Simulation summary

We ran RPBE at r²SCAN's lattice on a nearest-neighbor S$_{\mathrm{C}}$–Si$_{\mathrm{C}}$ pair in 4H-silicon carbide (4H polytype, charge 0, C1 symmetry, local vibrational mode: the 2nd highest of 3, in a phonon gap) (remark: its lab check passed, but had no case like this) and found that its harmonic wavenumber is 665 cm^-1.